Calculated properties

Compound & Space group & Method & Calculated least direct gap with spin-orbit coupling [eV] \\
\hline
Sr₅Sb₂OS & P4/mmm, No. 123 & r2SCAN+rVV10 & 1.11 \\
C₂H₁₂Br₄HgN₂O & P2₁/m, No. 11 & r2SCAN+rVV10 & 2.73 \\
Rb₄MgCdSn₂ & C2/m, No. 12 & r²SCAN & 0.61 \\
Na₃Tl₃HgCl₈ & R3̄m, No. 166 & r2SCAN+rVV10 & 2.97 \\
C₁₀H₆Br₆HgN₂ & C2/m, No. 12 & r2SCAN+rVV10 & 2.79 \\
La3AuO6 & P2/m & r²SCAN & 2.20 \\
Ac₃Mg₂VO₉ & P3̄m1, No. 164 & r²SCAN & 1.43 \\
antifluorite K₂Po & - & r2SCAN+rVV10 & 1.49 \\
Na₃Au(S₂O₃)₂·2H₂O & P2₁/c, No. 14 & r²SCAN & 3.64 \\
RbAu(N₃)₄ & C2/c, No. 15 & r²SCAN & 1.86 \\
TlInF₂ & P4mm, No. 99 & r2SCAN+rVV10 & 0.96 \\
CaY₂HfO₆ & R3, No. 146 & r²SCAN & 5.36 \\